Computed values

Q: What does r²SCAN give for Li2CuPtO4 (space group P2/m)?
A: The net magnetic moment is 0.00 μB per atom.

Task: estimate the r²SCAN result for CrFe2Co (space group P4/mmm).
Answer: net magnetic moment 0.71 μB per atom

Q: What does r2SCAN+U give for K2NaV3F12 (space group No. 148)?
A: The net magnetic moment is 0.33 μB per atom.

Q: What does r²SCAN give for Pu3As2O2 (space group No. 12)?
A: The net magnetic moment is 2.00 μB per atom.

Q: What does r2SCAN+rVV10 give for HgIn5Br6 (space group No. 12)?
A: The net magnetic moment is 0.00 μB per atom.

Task: estimate the r2SCAN+U+rVV10 result for Ag2HgMnCl6 (space group R3).
Answer: net magnetic moment 0.00 μB per atom

Task: estimate the r²SCAN result for MnGaCr4S8 (space group F-43m).
Answer: net magnetic moment 0.54 μB per atom

Q: What does r²SCAN give for CaFeSi3 (space group No. 107)?
A: The net magnetic moment is 0.00 μB per atom.

Task: estimate the r2SCAN+U result for Li4FeW2SbO12 (space group P1).
Answer: net magnetic moment 0.00 μB per atom

Task: estimate the r²SCAN result for Li3MnCr2Se6 (space group C2/m).
Answer: net magnetic moment 0.83 μB per atom

Q: What does r2SCAN+U give for HgPu(PO4)2 (space group No. 12)?
A: The net magnetic moment is 0.33 μB per atom.

Task: estimate the r2SCAN+U+rVV10 result for CsKFeCl4 (space group No. 4).
Answer: net magnetic moment 0.00 μB per atom

Q: What does r2SCAN+rVV10 give for C20H16Cu2N4O21V8 (space group No. 2)?
A: The net magnetic moment is 0.00 μB per atom.

Q: What does r2SCAN+U give for Ca2CrTaO6 (space group No. 11)?
A: The net magnetic moment is 0.00 μB per atom.

Task: estimate the r²SCAN result for RbBa2OsO5 (space group Immm).
Answer: net magnetic moment 0.00 μB per atom

Q: What does r2SCAN+rVV10 give for Na2MnZr2Se6 (space group No. 12)?
A: The net magnetic moment is 0.00 μB per atom.

Task: estimate the r²SCAN result for Ta6Mo3Fe (space group No. 11).
Answer: net magnetic moment 0.00 μB per atom

Task: estimate the r²SCAN result for Pa6PS5 (space group No. 12).
Answer: net magnetic moment 0.17 μB per atom

Q: What does r²SCAN give for GaVMo3S8 (space group No. 160)?
A: The net magnetic moment is 0.15 μB per atom.

Q: What does r2SCAN+rVV10 give for CsRbRu2S4 (space group No. 8)?
A: The net magnetic moment is 0.00 μB per atom.

Task: estimate the r2SCAN+U+rVV10 result for CsPuVI6 (space group No. 149).
Answer: net magnetic moment 0.89 μB per atom

Q: What does r²SCAN give for Li2PuAsN (space group I4/mcm)?
A: The net magnetic moment is 0.00 μB per atom.

Task: estimate the r²SCAN result for LaY2Co9 (space group R-3m).
Answer: net magnetic moment 1.01 μB per atom

Q: What does r²SCAN give for CeAmIn6 (space group No. 123)?
A: The net magnetic moment is 0.00 μB per atom.